Simulation summary

DFT (r2SCAN) gives an added Ge atom in NiSi2 (Fm-3m) (having taken the site of one Si, which it pushed off) (remark: the real crystal may never be dilute in its defects) a relaxation volume in a 192-site supercell of 30.5 Å³, a shortest defect–Ni distance of 2.37 Å and a QTAIM charge of the Ge defect atom of 0.00 e.
rev-vdW-DF2 predicts that CH₃CH(CH₃)N adsorbate on Al/Cu-terminated θ-phase CuAl₂(101) (remark: this method missed its lab check) has a formation energy w.r.t. CH₄(g) + NH₃(g) + H₂(g) of 1.13 eV.
HISS gives a tungsten atom occupying an aluminum lattice site in AlN (spin magnetic moments of 3 and 4 μB in charge states 0 and -1, respectively) (remark: the spin is unsure; such values missed their lab check) a Franck–Condon energy EFC in final charge state 0, from the ground-state geometry of initial charge state -1 of 0.96 eV, a Huang-Rhys parameter for charge state 0, from the relaxed geometry of charge state -1 of 27, an effective phonon frequency ħΩ for charge state 0 in the 0/-1 configuration coordinate diagram of 30 meV, a Franck–Condon energy EFC in final charge state -1, from the ground-state geometry of initial charge state 0 of 0.73 eV, a Huang-Rhys parameter for charge state -1, from the relaxed geometry of charge state 0 of 22 and an effective phonon frequency ħΩ for charge state -1 in the 0/-1 configuration coordinate diagram of 26 meV.
PBE0-D3(BJ) on r2SCAN+rVV10 geometries predicts that the reaction Si-C + HBr → Si-Br + H-C of one molecule with one Si-C bond in bridged organosilica glass (SiCOH) with 25% CH₂ and 75% O bridges (simulated as Si₃₂C₁₆O₄₈H₃₂) (lowest-lying among such bonds considered) (remark: barely checked against measurements; the glass is a bond-switching model; probably about 0.2 eV too low, to judge by coupled cluster on molecules) has a TS energy (relative to the isolated molecule and bare glass) of 0.94 eV.